Computed values

Q: What does r2SCAN+D3(BJ) give for AuSnSb [No. 216]?
A: The mean density of states in a window of roughly ±0.4 eV centred on EF is 0.346 states/eV per atom.

Q: What does r2SCAN+D3(BJ)+SOC give for the (110) surface plane of HfZr2C3 [No. 139] (9.3 Å thick)?
A: The surface energy σ is 2.12 J m⁻².

Q: What does DFT (LDA) give for a neutral Nb vacancy in Nb3W [R-3m] (32-atom cell, Nb-rich) (remark: doubtful: it includes the strain energy of another functional's geometry)?
A: The energy of formation is 3.45 eV.

Task: estimate the LC-ωPBE result for a Cd atom occupying a Si lattice site in MgSiO3 ilmenite (substitution level 1/8).
Answer: calculated energy gap between occupied and unoccupied states 6.488 eV, total spin moment ms of the cell 2 Bohr magnetons and maximum atom-resolved spin moment 0.356 Bohr magnetons

Task: estimate the SOGGA result for an Al atom occupying a Si lattice site in Pd2Si [No. 129] (substitution level 1/8).
Answer: mean density of states in a window of roughly ±0.4 eV centred on EF 0.148 states/eV per atom

Task: estimate the hybrid DFT (HSE06) result for CaCu6Al6 [No. 12].
Answer: mean density of states in a window of roughly ±0.4 eV centred on EF 0.224 states/eV per atom

Task: estimate the OFR2 result for a neutral Se monovacancy (site 3 of 3) in ordered WS0.5Se1.5 [No. 44] (24-atom cell, μi = μi(pure element)) (remark: doubtful: it includes the strain energy of another functional's geometry).
Answer: energy of formation 2.96 eV

Q: What does hybrid DFT (HSE06) give for a Si atom occupying a vanadium lattice site in 211 MAX phase V2AlC (substitution level 1/16)?
A: The mean density of states in a window of roughly ±0.4 eV centred on EF is 0.385 states/eV per atom.

Q: What does r2SCAN+rVV10 give for an Au atom occupying a Si lattice site in wadsleyite-type Zn2SiO4 (substitution level 1/4)?
A: The total spin moment ms of the cell is 1 Bohr magnetons and the maximum atom-resolved spin moment is 0.281 Bohr magnetons.

Task: estimate the DFT (r2SCAN) result for the (111) surface plane of AuCu3-type YbSn3 (10.7 Å thick).
Answer: surface energy σ 0.51 J m⁻²

Task: estimate the DFT (LDA) result for the (100) surface plane of ordered Cd0.6Zn0.4S0.4Te0.6 [No. 44] (6.4 Å thick).
Answer: calculated energy gap 0.89 eV

Q: What does r2SCAN+rVV10 give for the (100) surface plane of BaY2NiO5 [No. 71] (7.5 Å thick) (remark: not the ground state)?
A: The maximum atom-resolved spin moment is 1.626 Bohr magnetons.

Task: estimate the DFT (PBEsol) result for Zr2ScPt3Zn3 [No. 38].
Answer: mean density of states in a window of roughly ±0.4 eV centred on EF 0.661 states/eV per atom, maximum zone-centre vibrational frequency of the computational cell 222.6 cm⁻¹ and ΔH_mix relative to ScPtZn (P-62m) and ZrPtZn (P-62m) 2.789 meV/atom

Q: What does DFT (r2SCAN) give for ordered La2Cu3Zn0.5Cd0.5Sn4 [No. 121]?
A: The ρ is 7.709 g/cm^3, the mean NN distance is 2.765 Å, the lattice parameter a is 6.336 Å, the lattice constant c is 22.15 Å, the mean interatomic distance between zinc and its 4 nearest neighbouring atoms is 2.662 Å and the mean interatomic distance between cadmium and its 4 nearest neighbouring atoms is 2.781 Å.

Q: What does PET-MAD-S 1.6 (machine-learned potential) give for BaYPd2Ga2 [No. 164]?
A: The atomic volume is 23.4 A^3/atom.

Q: What does DFT (r2SCAN) give for the (010) surface plane of MgLu2TiO6 [No. 14] (8.3 Å thick)?
A: The surface energy σ is 1.52 J m⁻².

Task: estimate the TM result for BaIr2Sn2 [No. 139].
Answer: mean density of states in a window of roughly ±0.2 eV centred on EF 0.355 states/eV per atom

Q: What does r2SCAN+D3(BJ) give for a vanadium atom occupying a Ta lattice site (site 3 of 3) in Ta3WO6 [No. 146] (substitution level 1/12) (remark: doubtful: the cells may differ in a second way, such as a distortion that only some of them made, so their differences needn't come from the stated change)?
A: The mean density of states in a window of roughly ±0.4 eV centred on EF is 0.258 states/eV per atom.

Task: estimate the DFT (LDA) result for ordered W1.5Mo1.5CrN4 [No. 156].
Answer: mean density of states in a window of roughly ±0.4 eV centred on EF 0.523 states/eV per atom

Task: estimate the HSEsol result for the (10-10) surface plane of MgCd2Se3 [No. 164] (6.8 Å thick).
Answer: calculated energy gap 1.56 eV

Q: What does hybrid DFT (HSE06) give for Mg4ZnNi3O8 [No. 187]?
A: The calculated energy gap is 2.78 eV.

Q: What does DFT (r2SCAN) give for Mn [No. 63]?
A: The lattice parameter a is 2.444 Å, the b-axis length is 9.168 Å, the lattice constant c is 7.469 Å, the ρ is 8.723 g/cm^3, the mean NN distance is 2.336 Å and the shortest interatomic contact is 2.302 Å.
Experimentally, Mn (cubic) has a density of 7.4 g/cm³ (293 K).

Task: estimate the TM result for Cr substituting for Nb in Nb2In [I4/mmm] (1 in 18).
Answer: mean density of states in a window of roughly ±0.4 eV centred on EF 0.815 states/eV per atom

Task: estimate the DFT (r2SCAN) result for Pb substituting for Li (site 2 of 3) in Li3NbO4 [P2/c] (1 in 12).
Answer: total spin moment ms of the cell 1 Bohr magnetons and maximum atom-resolved spin moment 0.491 Bohr magnetons

Task: estimate the DFT (LDA) result for a neutral S vacancy (site 1 of 2) in Pt3S2Se2Te2 [P3m1] (36-atom cell, from the pure elements) (remark: doubtful: it includes the strain energy of another functional's geometry).
Answer: energy of formation 1.83 eV

Task: estimate the r2SCAN+D3(BJ) result for RbBrF2 [No. 166].
Answer: atomic volume 26.5 A^3/atom

Task: estimate the DFT (r2SCAN) result for La6As3TeSe2 [No. 2].
Answer: lattice parameter a 4.383 Å, b-axis length 8.834 Å and lattice constant c 9.854 Å

Task: estimate the WC result for CaZrSiGeO7 [No. 1] (remark: doubtful: it includes the strain energy of another functional's geometry).
Answer: ΔH_mix relative to CaZrSi2O7 (C2) and CaZrGe2O7 (C2) 2.627 meV/atom

Q: What does r2SCAN+rVV10 give for a Zn atom occupying a Ni lattice site in Ca4Ni [No. 166] (substitution level 1/7)?
A: The substitutional energy is -0.10 eV.

Task: estimate the r2SCAN+SOC result for the (100) surface plane of α-WB (6.2 Å thick).
Answer: calculated energy gap 0.00 eV
In experiments on bulk WB (I41/amd), the band gap is 0 eV (a metal, no gap).

Q: What does DFT (PBEsol) give for Mg2CdHg5Se2Te6 [P1] (remark: doubtful: it relaxed to a cell whose proportions differ from the given one's by over 8%)?
A: The atomic volume is 32.8 A^3/atom.

Q: What does hybrid DFT (HSE06) give for the (010) surface plane of Al3B2P4As [No. 8] (7.1 Å thick)?
A: The calculated energy gap is 1.60 eV.